Simulation summary

We ran vdW-DF2 on a substitutional aluminum impurity at the mercury site (site 2 of 2) in Hg2Zn3Se4Te (space group Cm, #8) (site fraction 1/6) (remark: doubtful: it includes the strain energy of another functional's geometry) and found that its ΔE_sub is -2.32 eV.

We ran optB88-vdW on a substitutional zinc impurity at the silver site in CaAu10Ag2 (space group P-1, #2) (site fraction 1/4) (remark: doubtful: it includes the strain energy of another functional's geometry) and found that its ΔE_sub is -0.56 eV.

We ran GGA-PBEsol on a substitutional carbon impurity at the nitrogen site (next to 1 Al and 3 Ga) in Ga3AlN4 (space group Pmm2, #25) (site fraction 1/16) (remark: doubtful) and found that its ΔE_sub is 4.02 eV.

When a substitutional tin impurity at the antimony site (3-fold site) in YSb4Te7 (space group P-3m1, #164) (site fraction 1/12) is calculated with rVV10, the ΔE_sub is -0.99 eV.

We ran mBEEF on a substitutional indium impurity at the magnesium site in MgSc3Au2 (space group Pmc21, #26) (site fraction 1/4) (remark: doubtful: it includes the strain energy of another functional's geometry) and found that its ΔE_sub is -0.19 eV.

When a substitutional indium impurity at the zinc site (next to 4 S) in Mg2Zn2S3Se (space group R3m, #160) (site fraction 1/8) is calculated with HSE (remark: doubtful: it includes the strain energy of another functional's geometry), the ΔE_sub is 1.87 eV.

When a substitutional germanium impurity at the aluminum site in D03 Cu3Al (site fraction 1/8) is calculated with GGA-PBEsol (remark: doubtful), the ΔE_sub is 0.79 eV.

We ran r²SCAN on Ca substituting for Sn (site 2 of 2) in SnS2 (space group R-3m) (1 in 12) (remark: doubtful: it includes the strain energy of another functional's geometry) and found that its ΔE_sub is -0.12 eV.